DFT results

With HISS, we obtain for LiPoO2Br (P21/m) a calculated minimum vertical band gap of 4.964 eV.

Calculations on the SnSi3(100) surface (Pmmn) (slab thickness 8.1 Å, H-passivated) with HISS+SOC yield a calculated minimum vertical band gap of 2.140 eV.

Calculations on the MgSnBi2(110) surface (I-42d) (film 14.2 angstroms in thickness) with HSEsol yield a calculated minimum vertical band gap of 0.653 eV.

With HSE06, we obtain for RbPbTlBr6 (P312) a calculated minimum vertical band gap of 2.601 eV.

With HSE06, we obtain for Cd3Hg2STe4 (R3m) a calculated minimum vertical band gap of 0.593 eV.

With LDA, we obtain for the Cd3O2Cl2(010) surface (P21/c) (film 10.1 angstroms in thickness) a calculated minimum vertical band gap of 1.357 eV.

With SCAN, we obtain for the sodium bifluoride(001) surface (Pnnm) (film 6.9 angstroms in thickness) a calculated minimum vertical band gap of 7.499 eV.

Calculations on the MgHg3SeTe3(11-20) surface (R3m) (film 11.3 angstroms in thickness) with r2SCAN+D4 yield a calculated minimum vertical band gap of 0.929 eV.